DFT results

K2BiCl6 (P21/c), no spin by r²SCAN => density 3.06 g cm⁻³, energy of cohesion 2.83 eV per atom, DOS at the Fermi level 0.76 per eV per atom